Calculated properties

compound  space group  system  method  remark  result
non-crystalline In-Zn oxide of metal composition In:Zn = 2:1  -  Zn atom (with a share of the trapped electrons; neighbours O at 1.90, 2.07 and 2.13 Å; nearest metal In at 2.56 Å; 3.78 Å from the defect) at interstitial H (charge -1; as a hydroxyl; nearest metals Zn at 2.5 Å, Zn at 2.7 Å, In at 2.7 Å, In at 3.0 Å and In at 3.0 Å)  r2SCAN ΔSCF  not checked against measurements; a learned potential made the glass; the structure isn't a minimum in HSE06; it may ionize in a larger cell; metals trap two of the electrons, and in HSE06 such forms are almost never as stable as charge +1; includes a lasting rearrangement of the glass; without the cell's charged background, about 0.2 eV higher per unit of positive charge  XPS chemical shift ΔEb of the Zn 2p level relative to its mean in the defect-free film -0.06 eV
quartz-type germania  -  Hf–vacancy complex (Hf_Ge–v_Ge), most stable configuration of each charge state  HSE06 hybrid DFT  not checked against measurements  formation energy relative to the unstrained crystal at -1.5% hydrostatic volume strain, defect charge 0 -69 meV; formation energy relative to the unstrained crystal at +1.5% hydrostatic volume strain, defect charge 0 69 meV; formation enthalpy change of the defect in charge state 0 with -2% equibiaxial strain in the (001) plane -287 meV; formation enthalpy change of the defect in charge state 0 with +2% equibiaxial strain in the (001) plane 296 meV; change in defect formation energy at -1% strain under uniaxial stress along [100] for charge state 0, most favorable orientation -132 meV; change in defect formation energy at +1% strain under uniaxial stress along [100] for charge state 0, most favorable orientation -20 meV
Al6Re  Cmcm  rearranged defect that replaces one Al with Cl  r2SCAN meta-GGA  -  distance from the Cl defect atom to the nearest Al site of the perfect lattice 1.12 angstrom
gas-phase conversion of MoO2(OH)Br to MoO2(OH)2 via protonolysis by H2O with release of HBr  -  -  transition-state theory with Eckart tunneling on PW6B95-D3(BJ)//ωB97X-D3(BJ)  the same calculation in ωB97M-V missed its lab check on rates  base-10 logarithm of the limiting high-pressure rate constant k∞ in cm³ molecule⁻¹ s⁻¹ at 100 °C -21.1; base-10 logarithm of the limiting high-pressure rate constant k∞ in cm³ molecule⁻¹ s⁻¹ at 200 °C -19.5; base-10 logarithm of the limiting high-pressure rate constant k∞ in cm³ molecule⁻¹ s⁻¹ at 300 °C -18.5; base-10 logarithm of the limiting high-pressure rate constant k∞ in cm³ molecule⁻¹ s⁻¹ at 400 °C -17.7